Simulation summary

1. tetragonal CrMn2GeN (I4/mcm): DFT-PBEsol (remark: doubtful) density of states within about 0.2 eV of the Fermi level 0.629 states/eV per atom, spin polarisation near the Fermi level -40.51 %, shear modulus (Hill average) 119.9 GPa, Young's modulus (Hill average) 306.1 GPa, elastic constant C11 452.8 GPa, elastic constant C12 145.5 GPa
2. YPdGa2 (Cmcm), Sn substituting for Ga, 1 in 16: optPBE-vdW density of states within about 0.4 eV of the Fermi level 0.407 states/eV per atom
3. tetragonal AuAgCs2Cl2Br4 (I4/mmm), (100)-oriented surface, 15.1 Å thick film: HSEsol calculated band gap 1.86 eV
4. rhombohedral AgNiPt2 (R-3m), (11-20)-oriented surface, 6.8 Å thick film: DFT-r2SCAN density of states within about 0.2 eV of the Fermi level 0.692 states/eV per atom, spin polarisation near the Fermi level -26.50 %, largest spin moment on one atom 1.142 μB